Simulation summary

When a calcium–yttrium defect pair (Ca_Al–Y_Al) in wurtzite aluminium nitride (charge +1, spin 1, about Cs symmetry, nucleus: Ca with 5 N at 2.19 to 2.69 Å, part of the defect, 2.21 Å from the atom with the most spin) is calculated with HSE (remark: the isotropic part lacks core polarization), the principal ⁴³Ca hyperfine coupling smallest in magnitude is -16.0 MHz, the intermediate-magnitude principal value of the ⁴³Ca hyperfine tensor is -22.2 MHz and the principal ⁴³Ca hyperfine coupling largest in magnitude is -31.1 MHz.
When a calcium–calcium defect pair (Ca_Al–Ca_Al) in α-aluminium oxide (charge -1, spin 1/2, about C1 symmetry, nucleus: Ca with 6 O at 2.05 to 2.40 Å, part of the defect, 2.22 Å from the atom with the most spin) is calculated with HSE (remark: the isotropic part lacks core polarization), the principal ⁴³Ca hyperfine coupling smallest in magnitude is 4.33 MHz, the intermediate-magnitude principal value of the ⁴³Ca hyperfine tensor is 5.32 MHz and the principal ⁴³Ca hyperfine coupling largest in magnitude is 5.47 MHz.